TlGaBi₂ (space group P4/mmm, no. 123), -1.6% uniaxial strain along [100] by DFT-PBEsol (remark: doubtful) -> mean carrier speed at the Fermi energy 6.366 10⁵ m/s, E(ε) − E(0) -0.685 meV/atom
hcp Ni (space group P6₃/mmc, no. 194) by DFT (LDA) (remark: doubtful) -> mean carrier speed at the Fermi energy 2.169 10⁵ m/s
ordered YTe₀.₅Se₀.₅ (space group R3̄m, no. 166) by DFT-PBE (remark: doubtful) -> mean carrier speed at the Fermi energy 4.688 10⁵ m/s
CdSiSb₂ (space group P4/mmm, no. 123), on the lattice of CuSiSb2 by rSCAN (remark: doubtful) -> mean carrier speed at the Fermi energy 10.89 10⁵ m/s
HgSnSeTe (space group R3m, no. 160) by DFT-PBE (remark: doubtful) -> mean carrier speed at the Fermi energy 7.719 10⁵ m/s
delafossite PtCoO₂, -2.25% biaxial strain in the (0001) plane by DFT-PBE -> mean carrier speed at the Fermi energy 5.253 10⁵ m/s, mean in-plane stress σ∥ (positive = tensile) -10.25 GPa
PdFeGaAl (space group P4mm, no. 99) by LAK -> mean carrier speed at the Fermi energy 6.382 10⁵ m/s
WC-type VN, +1% uniaxial strain along [1-100] by RPBE -> mean carrier speed at the Fermi energy 2.461 10⁵ m/s
Pt₂CuZn (space group Fm3̄m, no. 225) by WC -> mean carrier speed at the Fermi energy 9.734 10⁵ m/s
ordered RuGe₀.₅Si₀.₅ (space group P4/mmm, no. 123) by DFT-PBEsol (remark: doubtful) -> mean carrier speed at the Fermi energy 7.752 10⁵ m/s
Se (space group Pm3̄m, no. 221), +3.6% biaxial strain in the (001) plane, other dimensions held by DFT-PBE (remark: doubtful) -> mean carrier speed at the Fermi energy 14.28 10⁵ m/s, E(ε) − E(0) 29.20 meV/atom
HfTiN2 (space group P-6m2) by DFT-PBEsol (remark: doubtful) -> mean carrier speed at the Fermi energy 4.250 10⁵ m/s
S (space group C2/m, no. 12) by PBE+D3(BJ) -> mean carrier speed at the Fermi energy 4.595 10⁵ m/s
Sn₂PbSi (space group P4̄m2, no. 115) by BLYP -> mean carrier speed at the Fermi energy 5.437 10⁵ m/s, Hill-averaged shear modulus GH 18.01 GPa, Young's modulus E in the Hill approximation 45.26 GPa, second-order elastic constant C11 56.26 GPa, second-order elastic constant C12 14.03 GPa, second-order elastic constant C13 22.42 GPa
NaCa (space group P4/mmm, no. 123), on the lattice of SrCa by DFT-PBE (remark: doubtful) -> mean carrier speed at the Fermi energy 5.621 10⁵ m/s
CdSe (space group Fm-3m) by WC -> mean carrier speed at the Fermi energy 4.399 10⁵ m/s
ZrSe₂ (space group Fm3̄m, no. 225) by DFT (LDA) -> mean carrier speed at the Fermi energy 3.235 10⁵ m/s
NbN (space group Fm3̄m, no. 225) by DFT-r2SCAN -> mean carrier speed at the Fermi energy 8.559 10⁵ m/s
AlAgCu₂ (space group P3̄m1, no. 164), on the lattice of NiAgCu2 by WC -> mean carrier speed at the Fermi energy 7.950 10⁵ m/s
Mn₂FeCo (space group Pmmm, no. 47), +1.5% biaxial strain in the (001) plane by DFT (LDA) -> mean carrier speed at the Fermi energy 2.155 10⁵ m/s, near-EF spin polarization 34.05 %, max. atomic spin moment ms 2.181 μ_B, E(ε) − E(0) 6.404 meV/atom, mean in-plane stress σ∥ (positive = tensile) 6.437 GPa
CoAg (space group Pm3̄m, no. 221) by DFT-PBE (remark: doubtful) -> mean carrier speed at the Fermi energy 2.738 10⁵ m/s
Ni₂NCl (space group P4̄m2, no. 115) by DFT-PBE -> mean carrier speed at the Fermi energy 1.437 10⁵ m/s
InTe (space group P63/mmc) by PBE+D3(BJ) (remark: doubtful) -> mean carrier speed at the Fermi energy 7.437 10⁵ m/s, E − E_rocksalt 20.60 meV/atom
hexagonal close-packed Ir, +3% biaxial strain in the (11-20) plane, other dimensions held by DFT-PBE (remark: doubtful) -> mean carrier speed at the Fermi energy 4.814 10⁵ m/s